Computed values

Task: estimate the r²SCAN+U result for the (100) face of Ca6ZnMnO8 (space group No. 123) (remark: perhaps lowered by a distortion).
Answer: surface energy 0.73 J/m²

Task: estimate the r2SCAN result for the (10-11) face of Ti3GaC2 MAX phase.
Answer: surface energy 2.30 J/m²

Task: estimate the r2SCAN result for the (331) face of Cs2AgYBr6 (space group No. 225).
Answer: surface energy 0.21 J/m²

Q: What does r2SCAN give for the (210) surface of Nb3In (space group Pm-3n)?
A: The surface energy is 1.95 J/m².

Q: What does r2SCAN give for the (001) face of HoTiFe8Co3 (space group No. 44)?
A: The surface energy is 2.26 J/m².

Task: estimate the r²SCAN+rVV10 result for the (20-21) surface of Cs3O (space group P63/mcm).
Answer: surface energy 0.13 J/m²

Task: estimate the r²SCAN+rVV10 result for the (40-1) face of alpha-arsenic(III) telluride (space group No. 12).
Answer: surface energy 0.28 J/m²

Task: estimate the r2SCAN result for the (011) face of Ca2PdZn2 (space group No. 71).
Answer: surface energy 0.80 J/m²